Simulation summary

At the rev-vdW-DF2 level, NO* → N* + O* on Ru(10-11) shows a N-O distance in the transition state (breaking bond) of 1.68 Å, a magnitude of the transition state's imaginary frequency (rigid slab) of 469 cm-1, a net Bader charge on the adsorbate in the transition state of -1.16 e and a zero-point correction to the forward barrier of -0.04 eV.